## intermetallic VPt2Ag [No. 123]
r2SCAN with spin–orbit coupling results
MAE/V: 1.83 MJ/m³
magnetocrystalline anisotropy (MCA): 0.70 meV per magnetic atom

## ZrCoH3 (zirconium cobalt hydride) [No. 63]
r2SCAN with spin–orbit coupling results
MAE/V: 0.042 MJ/m³
magnetocrystalline anisotropy (MCA): 0.011 meV per magnetic atom

## V2Cl3F [C2/m]
r2SCAN with spin–orbit coupling results
MAE/V: 0.040 MJ/m³
magnetocrystalline anisotropy (MCA): 0.016 meV per magnetic atom

## intermetallic TaFe5Pt6 [No. 65]
r2SCAN with spin–orbit coupling results
MAE/V: 0.20 MJ/m³
magnetocrystalline anisotropy (MCA): 0.042 meV per magnetic atom
magnetic anisotropy field H_K: 0.45 T
hardness parameter κ: 0.45
upper bound on (BH)_max: 236 kJ/m³

## intermetallic ZrTaFe2 [No. 225]
r2SCAN with spin–orbit coupling results
MAE/V: 0.037 MJ/m³
magnetocrystalline anisotropy (MCA): 0.0070 meV per magnetic atom

## intermetallic Hf3Co2RhGa3 [No. 189]
r2SCAN with spin–orbit coupling results
MAE/V: 0.16 MJ/m³
magnetocrystalline anisotropy (MCA): 0.072 meV per magnetic atom

## intermetallic VFe2Ni5 [No. 42]
r2SCAN with spin–orbit coupling results
MAE/V: 0.17 MJ/m³
magnetocrystalline anisotropy (MCA): 0.012 meV per magnetic atom
magnetic anisotropy field H_K: 0.48 T
hardness parameter κ: 0.53
upper bound on (BH)_max: 153 kJ/m³

## intermetallic MgMnZn6 [No. 25]
r2SCAN with spin–orbit coupling results
MAE/V: 0.063 MJ/m³
magnetocrystalline anisotropy (MCA): 0.046 meV per magnetic atom

## HgCrSbCl6 [No. 149]
r2SCAN with spin–orbit coupling results
MAE/V: 0.0006 MJ/m³
magnetocrystalline anisotropy (MCA): 0.0011 meV per magnetic atom

## intermetallic Mn2AuGa [No. 123]
r2SCAN with spin–orbit coupling results
MAE/V: -0.016 MJ/m³
magnetocrystalline anisotropy (MCA): -0.0030 meV per magnetic atom

## intermetallic V5Cr4Mn [No. 123]
r2SCAN with spin–orbit coupling results
MAE/V: -0.052 MJ/m³
magnetocrystalline anisotropy (MCA): -0.0041 meV per magnetic atom

## intermetallic Mn5CuAl6 [No. 65]
r2SCAN with spin–orbit coupling results
MAE/V: 0.085 MJ/m³
magnetocrystalline anisotropy (MCA): 0.017 meV per magnetic atom